First-principles data

At the HSE06 ΔSCF on r2SCAN+rVV10 geometries level, a Ga atom (in CH4GaO; bonded to C and O, and to 2 O of the surface) of the adsorbed product of the step O-GaMe2* + H2O → O-GaMe(OH)* + CH4 (earlier: GaMe3 binds at O-H and loses Me as CH4) on am-InGaZnO4 with a surface OH concentration of 6.9 per nm² (coverage = 0.86/nm2) (remark: not checked against measurements; one small patch, and a learned potential made the glass; the surface is metastable, as it has a lower form; the product may have lower forms) shows a Ga 2p3/2 binding energy minus that of Ga bonded to 3 C in gaseous trimethylgallium of -0.61 eV.